First-principles data

Task: estimate the hybrid DFT (HSE06) result for interstitial hydrogen near the interface between amorphous La₂O₃ and the underlying amorphous SiO₂ (4.0 Å deep in the a-La₂O₃ layer measured from interface 1, with bonds to 1 La and 1 O when charged +1, and to 3 La when charged -1) (remark: one site in one model).
Answer: spin-only total magnetic moment of the supercell, charge state +1 0.00 Bohr magnetons, d_min of the H atom (bond to O, q = +1) 0.983 Å and Q(H) from IAO analysis, charge state +1 0.35 e

Task: estimate the r2SCAN with a full core hole result for an O atom (of a hydroxyl; neighbours Ga at 1.84 Å (which has 4 O), Zn at 2.00 Å (4 O); H at 0.973 Å; 0.97 Å from the defect) at interstitial H (charge +1; as a hydroxyl; nearest metals Ga at 2.5 Å, Zn at 2.6 Å, Ga at 3.2 Å, Zn at 3.3 Å and Ga at 3.3 Å) in amorphous Ga-Zn oxide (Ga:Zn = 2:1) (1 eV broadening, energy scale calibrated to ZnO's measured peak) (remark: such values missed their lab check; a learned potential made the glass; includes a lasting rearrangement of the glass).
Answer: oxygen K-edge XAS onset (0.25 Mb cross-section threshold) 533.93 eV, O K-edge XAS centroid (528–548 eV) 539.44 eV and energy of the absorption maximum in the single-peaked O K-edge spectrum 537.6 eV